With r²SCAN-D4//PBE0-D3(BJ), we obtain for the gas-phase reaction Ir(MeCp)(chd) → IrH(chd) + cyclo[C(CH2)CHCHCHCH] (chd: 1,3-cyclohexadiene) (remark: the same calculation in ωB97M-V missed its lab check on main-group barriers; the saddle lies below the separated products; a bond opens before this saddle, over an unknown barrier) an enthalpy of activation at 298 K for a single step of 179.2 kJ mol⁻¹.
Calculations on gaseous SnBr3⁺ (cation of: tin tribromide) with ωB97M-V//ωB97X-D3(BJ) yield a ground-state 2S + 1 value of 1.
With rev-vdW-DF2, we obtain for the dissociation of adsorbed MoNF$_4$ into adsorbed MoNF$_3$ and F on Mo/N-terminated β-Mo$_2$N(001) (remark: this method missed its lab check; the barrier may be too low, as DFT didn't follow the whole path) an E$_a$ from the adsorbed reactant of 0.29 eV.
Calculations on CF$_3$ adsorbed on Rh(111) already carrying 6.0 O adatoms per square nanometre (1.01 nm² cell) with RPBE//rev-vdW-DF2 (remark: the same calculation in rev-vdW-DF2 missed its lab check on clean surfaces) yield a formation energy referenced to gas-phase HF, CH$_4$ and H$_2$ of 3.28 eV and a change in adsorption energy relative to the clean surface (positive = weaker binding) of 0.29 eV.
With PBE0-D3(BJ), we obtain for the gas-phase reaction Ge(tBu)4 → GeH(tBu)3 + Me2C=CH2 (remark: not checked against measurements) a heat of reaction at 298 K (ΔH, negative if exothermic) of 61.6 kJ mol⁻¹ and a ΔS(298 K, 1 bar) for the reaction of 221 J/(mol K).
With TASK on r²SCAN geometries, we obtain for silicon (space group Fd-3m) substitutionally doped with antimony to 2.3×10²⁰ atoms/cm³ (0.463 atomic percent) (periodic array of neutral dopants, at the undoped r2SCAN lattice, no spin-orbit coupling) (remark: not checked against measurements) a VBM shift upon doping, with host-core alignment of -0.013 eV, a band-unfolding weight of the VBM state of 100 %, a Sb character at the top of the valence band of 0.8 %, a CBM energy of the doped crystal relative to the pristine CBM, after alignment at the host cores of -0.028 eV, a conduction-band-edge spectral weight after doping of 99 % and an antimony character of the conduction band edge of 1.9 %.
Calculations on Ge–Ge bond rupture on H₂O attack in aqueous medium (germanium represented by the cluster GeH$_2$(GeH$_3$)–GeH$_3$) (3 further explicit waters, in pure water, direct path with no adduct) with ωB97M-V/C-PCM//B3LYP-D4 (remark: this method missed its lab check; rough, as its top isn't a saddle; ωB97M-V's barriers for Ge and SiGe are far above those from measured etch rates) yield a Gibbs free energy of activation ΔG‡ at 25 °C for the greatest climb from the reactants or any previously reached minimum of 192.1 kJ mol⁻¹ and a log10 of the reaction rate per bond in 1/s from the Eyring equation for pure water at 25 °C of -20.9.
With harmonic transition-state theory on rev-vdW-DF2, we obtain for the bimolecular surface reaction of AlH$_3$Cl and MoO$_2$Cl adsorbates to MoHO$_2$Cl and AlH$_2$Cl adsorbates on the (110) face of molybdenum (remark: this method missed its lab check on barriers; a bond is so stretched that an adsorbate may be little more than its pieces; the barrier may be far too high, as the path may not begin at the reactant's lowest pose; the path may not begin at the reactant's pose; only an estimate, as no saddle converged) a base-10 logarithm of the per-site forward rate constant in s⁻¹ at 200 °C and unit coverages of 0.7, a base-10 logarithm of the per-site forward rate constant in s⁻¹ at 300 °C and unit coverages of 2.8 and a base-10 logarithm of the per-site forward rate constant in s⁻¹ at 400 °C and unit coverages of 4.3.
Calculations on Bi on Si's site in beta-Si3N4 in P63/m (with the pure elements as reservoirs) with r²SCAN with HSE06 band edges (remark: not converged with the cell's size; not checked against measurements) yield a defect formation enthalpy with the Fermi energy at midgap of 7.53 eV and an equilibrium charge state for a mid-gap Fermi level of -1 e.
With DFT-PBEsol, we obtain for C interstitial at the asymmetric 86° (8 -9 1 5)/(4 -3 -1 -15) grain boundary in hcp Ru (site ranked 71 of 84 from the most stable by a learned potential, 0.97 solute atoms per nm²) (remark: not checked against measurements) a solute segregation energy with respect to the most stable solute site in bulk Ru (negative for attraction) of -0.19 eV.
Calculations on one N2 molecule in amorphous silicon oxycarbide with 9% C and no H (modelled as Si42C10O64) (at one cell's lowest site, centred 3.45 Å from the nearest atom of the undisturbed glass, closest contact N to O 3.27 Å) with r²SCAN+rVV10 (remark: not checked against measurements; the glass is a bond-switching model; for the intact gas, which may also react with the glass) yield an energy of solution from the gas phase (negative if energetically favourable) of -0.32 eV and a zero-point energy (ZPE) contribution to the energy of solution of 0.02 eV.
Calculations on Fe on Zr's site in monoclinic ZrO2 in P21/c (charge +2, spin 3, about C1 symmetry, nucleus: O with 3 Zr at 2.15 to 2.24 Å, 2.94 Å from the atom with the most spin) with DFT-HSE06 yield a l = 1 component of the spin population in the atom's PAW sphere of 0.648 electrons.
Calculations on a slab model of the orthorhombic Pca21 HfO$_2$ (011) surface (free-standing, 8 cation layers) (polar axis c, with 1 × (O²⁻ added on the positive face and O²⁻ taken off on the negative face) per 37 Å² cell) with r²SCAN+rVV10 (remark: not checked against measurements; it may have no barrier to the lower form; only metastable) yield a mean bond length in cation plane 1 from the P+ surface of 2.005 Å, a mean bond length in cation plane 2 from the P+ surface of 2.112 Å, a mean bond length in cation plane 3 from the P+ surface of 2.150 Å, a mean bond length in cation plane 4 from the P+ surface of 2.152 Å, a mean bond length in cation plane 5 from the P+ surface of 2.145 Å and a mean bond length in cation plane 6 from the P+ surface of 2.123 Å.
With DFT-PBEsol, we obtain for the band of the O-H stretch of hydrogen-bonded OH bonded to Si (the higher in wavenumber of 2 such; one mode per cell) at the reacting site before the step O-H* + O-SiCl3* → (O)2SiCl2* + HCl (earlier: SiCl4 binds at O-H and loses Cl as HCl) on a-SiO$_2$ surface at a coverage of 4.1 OH/nm² (1.5 nm² cell) (remark: such values missed their lab check in r2SCAN+rVV10; one small patch, and a learned potential made the glass) a harmonic frequency of 3559 cm⁻¹.
With LAK on r²SCAN geometries, we obtain for a Zn atom (bonded to 5 O at 1.97 to 2.10 Å) in non-crystalline In–Ga–Zn oxide with [In]:[Ga]:[Zn] = 5:1:6 (defect-free, quenched sample 4) (remark: such values missed their lab check; a learned potential made the glass; the sign means little, as η is near 1) a ⁶⁷Zn quadrupole coupling constant (C_Q) of 21.9 MHz.
With DFT-r2SCAN, we obtain for a Ga atom (bonded to 5 O; to 4 O without the defect; 2.43 Å from the defect) at interstitial H (charge -1; as a hydroxyl; nearest metals Ga at 2.4 Å, Zn at 2.5 Å, Zn at 2.5 Å, Zn at 2.9 Å and Ga at 3.1 Å) in amorphous InGaZnO4 of low density (5.53 g/cm³) (remark: such values missed their lab check; a learned potential made the glass; it may ionize in a larger cell; metals trap two of the electrons, and in HSE06 such forms are almost never as stable as charge +1; includes a lasting rearrangement of the glass) a ⁷¹Ga quadrupole coupling constant (C_Q) of 18.5 MHz and a quadrupole asymmetry parameter η of 0.42.
With PBEsol + Boltzmann transport with a constant mean free path, we obtain for Pt$_5$P$_2$ in C2/c (r2SCAN structure, axes b < c < a) (remark: not checked against measurements) a three-axis-averaged transverse orbital Δρ/ρ(0) at Bℓ = 100 T nm (ℓ the mean free path) of 4.4 %, a three-axis-averaged transverse orbital Δρ/ρ(0) at Bℓ = 1000 T nm (ℓ the mean free path) of 92 %, an orbital Δρ/ρ (B ∥ I, three-axis average, Bℓ = 100 T nm) of 1.8 % and an orbital Δρ/ρ (B ∥ I, three-axis average, Bℓ = 1000 T nm) of 32 %.
With DFT-HSE06, we obtain for an In vacancy with added H near the interface of amorphous Al2O3 on amorphous In3GaZn2O8 (2.3 Å into the amorphous In3GaZn2O8 from interface 1) (remark: one site in one model; includes a wider rearrangement of the stack; the defect moves or rebonds away from this site; not checked against measurements) an energy to release H to an interstitial site 5.3 Å into amorphous In$_3$GaZn$_2$O$_8$, Fermi level at the CBM of amorphous In$_3$GaZn$_2$O$_8$ of 1.13 eV.
With ωB97M-V//ωB97X-D3(BJ), we obtain for gaseous FeO(OH)⁺ (quintet, cation of: hydroxooxoiron) (remark: the triplet is spin-contaminated, so the true gap may differ much) a ΔE$_{elec}$(triplet − quintet) of 0.37 eV.
Calculations on AuCu3-type LaPb$_3$ (r2SCAN structure) with LAK yield a Sharvin conductance per unit area through the (001) plane of 0.713 ×10¹⁵ S/m², a Sharvin conductance per unit area through the (110) plane of 0.700 ×10¹⁵ S/m² and a Sharvin conductance per unit area through the (111) plane of 0.695 ×10¹⁵ S/m².
Calculations on GaN (space group P63mc) doped with 1.2×10²¹ cm⁻³ Se (2.78% of the N sublattice) (periodic array of neutral dopants, at the undoped r2SCAN lattice, no spin-orbit coupling) with TASK on r²SCAN geometries (remark: not checked against measurements) yield a Fermi-surface band velocity as a fraction of the undoped band's, corrected for folding by the dopant superlattice of 0.99, a spectral weight of the unfolded band at the Fermi surface of 92 %, a fraction of the band's weight on selenium at the Fermi surface of 0.6 % and a fraction of the band on the replaced host atom prior to doping, at the Fermi surface of 1.8 %.
Calculations on the first intermediate in the aqueous cleavage of the Si-N bond of Si(OH)3-NHSiH3 (a cluster model of silicon nitride) by F⁻ (3 further explicit waters, etchant at 1 mol/L, associative path; at this point: adduct) with ωB97M-V/SMD//B3LYP-D4 yield a Wiberg index of the scissile Si–N bond to the leaving group of 0.74, an IAO atomic charge at the Si centre of 1.86 e, an intrinsic atomic orbital (IAO) charge of the departing nitrogen of -1.19 e and a Wiberg bond order (WBO) of the new silicon–fluorine bond of 0.46.
With PBE0-D3(BJ), we obtain for the gas-phase reaction CH3C(CH3)NH → CH3C(CH3)N + H (remark: not checked against measurements) a ΔH$_{rxn}$ at 298 K of 365.0 kJ mol⁻¹ and a reaction entropy change, ΔS$_r$, at 298 K and 1 bar of 113 J/(mol K).
Calculations on single Ag atom on suspended single-layer 1T-HfS$_2$ with one V_S in the top face with RPBE on r²SCAN+rVV10 geometries (remark: not checked against measurements) yield an out-of-plane diffusion barrier across the sheet from the top side, from the landing site of 3.51 eV and a through-sheet diffusion barrier from below, starting at the landing site of 1.73 eV.
Calculations on C$_\text{N}$ in AlN (with the pure elements as reservoirs) with DFT-HSE06 (remark: not checked against measurements) yield a formation energy E$_f$ of the defect with charge -1 for a Fermi level at the top of the valence band of 6.76 eV.
Calculations on the reaction HfCl4 → HfCl3* + Cl* at a full inhibitor layer of trimethoxy(propyl)silane (bound by Si(nPr)(OMe)3 → SiC5H13O2* + CH3O*; 1.7 per nm²) on bare TiN(100) (1.78 nm² cell) with rev-vdW-DF2//r²SCAN+rVV10 (remark: not checked against measurements; from a constrained structure, not a true saddle) yield an apparent activation energy relative to the separated reactants of -1.35 eV and a transition-state destabilization by the inhibitor (positive if raised), inhibited minus uninhibited surface at their respective best sites of 0.32 eV.
With ωB97X-D3(BJ), we obtain for gaseous CHF2O⁻ (singlet, anion of: difluoromethoxy radical) a zero-point vibrational energy (ZPVE) of 0.630 eV, a lowest harmonic vibrational frequency of 424 cm⁻¹ and a highest harmonic frequency of 2897 cm⁻¹.
Calculations on polar o-Hf$_{0.5}$Zr$_{0.5}$O$_2$ co-doped on the cation sublattice with Gd (12.5%) and Ta (12.5%) (stress-free, one quasi-random Hf12Zr12Gd4Ta4O64 cell, single domain, axis 1 the long one and 3 along the polarization as counted from fluorite) with r²SCAN+rVV10 yield a frozen-ion piezoelectric stress coefficient e33 of 0.64 C/m², an internal-strain part of the piezoelectric stress constant e33 of -2.51 C/m² and an unrelaxed-ion elastic constant C33 of 430 GPa.
Calculations on dissociative electron capture by gaseous ScFCl$_2$ to give ScFCl + Cl⁻ with B2GP-PLYP-D3(BJ)//ωB97X-D3(BJ) (remark: not checked against measurements) yield a thermochemical threshold at 0 K of 1.73 eV.
Calculations on the polar Pca2₁ phase of ZrO$_2$ with 3.12 cat.% Mg and compensating vacancies on 1.56% of O sites ((001) film at +1% biaxial strain, one quasi-random Zr31MgO63 cell, uniform polarization reversal with oxygen crossing the cation planes, through Pbcm) with DFT-r2SCAN (remark: the same calculation in r2SCAN+rVV10 missed its lab check; real films switch at far lower fields) yield an intrinsic E$_c$ from the steepest slope of the path (forward) of 14.6 MV/cm and a backward intrinsic coercive field (maximum-slope estimate from the switching path) of 14.6 MV/cm.
With transition-state theory on rev-vdW-DF2//r²SCAN+rVV10, we obtain for the reaction Ge-H* + GeCl4 → Ge-Cl* + GeHCl3 on H-terminated Ge(100)-(2×1), one H per surface dimer atom (1.28 nm² cell, gas at 10 Pa) (remark: this method missed its lab check on sticking probabilities; with estimated vibrations) a log10 of the net turnover frequency in s⁻¹ at 150 °C, neglecting competing reactions of -7.9, a log10 of the net turnover frequency in s⁻¹ at 250 °C, neglecting competing reactions of -6.3, a log10 of the net turnover frequency in s⁻¹ at 350 °C, neglecting competing reactions of -5.2 and a log10 of the net turnover frequency in s⁻¹ at 450 °C, neglecting competing reactions of -4.4.
Calculations on Ag migration by the interstitial mechanism in bixbyite In2O3 in Ia-3 (path: the lowest for long-range travel, charge +1) with DFT-PBEsol (remark: not checked against measurements) yield a migration barrier E$_m$ of 1.11 eV, a pressure derivative of the migration barrier, dE_m/dP of 4.0 Å^3, a biaxial strain sensitivity of the activation energy for migration, (001) plane, tension positive, signed minimum over orientations of -80 meV/%, a maximum ∂E$_m$/∂ε$_{biax}$ over orientations, (001) plane, tensile strain positive of 5 meV/%, a lower limit over orientations of the slope of hopping barrier versus tensile strain, uniaxial loading along [110] of -31 meV/% and a max. dE_m/dε over orientations (uniaxial stress ∥ [110], tensile ε > 0) of 35 meV/%.